{"compound": "amorphous Ta2O5 with 4.7 OH per nm²", "system": "reaction O-H* + Ti(NMe2)4 → O-Ti(NMe2)3* + HNMe2 (first ligand exchange), 1.27 nm² cell", "method": "r²SCAN+rVV10", "remark": "this method missed its lab check on barriers; no saddle was found; one patch of a glass that a learned potential made; the barrier from the intact adsorbed state is unknown", "activation barrier from the start of the path [eV]": 0.00, "overall energy barrier including desorption (largest rise from any state to a later one) [eV]": 0.46}
{"compound": "gaseous SnH2(AsH3)", "system": "name: (arsine)dihydridotin", "method": "ωB97X-D3(BJ)", "distance from central Sn to ligand H [Å]": 1.768, "interatomic distance d(Sn-As) [Å]": 2.733, "As-Sn-H bond angle [deg]": 81, "H-Sn-H bond angle [deg]": 92}